Computed values

HSEsol gives YAu2Ge2 (I4/mmm, tetragonal) (at 9 GPa) (remark: without LO-TO splitting) a top zone-centre optical mode of 339 cm-1.
OFR2 predicts that TiIr2Al (I4/mmm, tetragonal) has a V/N of 14.1 Å^3/atom.
revTPSS predicts that ScMnRh2 (P4/mmm) has an average DOS within approximately ±0.4 eV of the Fermi level of 0.506 states/eV per atom, a spin polarization near the Fermi level of 42.07 % and a maximum atom-resolved spin moment of 3.686 Bohr magnetons.
vdW-DF-C09 gives LaIrAsO (P4/nmm, tetragonal) a calculated band gap of 0.00 eV.
PET-OMAD-S (machine-learned potential) gives BaAu2SnS2Se2 (C2) a VRH shear modulus G of 10.72 GPa, a VRH Young's modulus of 28.83 GPa, a ν (Hill average) of 0.344, a polycrystalline longitudinal elastic wave velocity vl of 2.585 km s⁻¹, a transverse sound velocity vt of the polycrystalline aggregate of 1.260 km s⁻¹ and a Debye temperature derived from elastic moduli of 140.8 K.
BEEF-vdW predicts that NiPdAu2Sn8 (I4/mmm, tetragonal) has a ΔEf of -0.14 eV per atom.
PBEsol gives BaBeSbH (P3m1) a hole effective mass (harmonic mean over directions) of 0.697 m₀, a VRH shear modulus G of 39.22 GPa, a VRH Young's modulus of 93.59 GPa, an elastic constant C11 of 115.8 GPa and an elastic constant C12 of 20.77 GPa.
PET-OMAD-S (machine-learned potential) gives CaY2O4 (Cmcm) a V/N of 13.8 Å^3/atom.